DFT results

Within HSE06, orthorhombic Hg2MgS3 (space group Cmc2_1) is found to have a volume of 24.8 Å³/atom. trigonal SnPb5S4Se2 (space group P-3m1) ((11-20) biaxial strain, ε = +2.4%) was studied in PBEsol, where its volume equals 26.9 Å³/atom.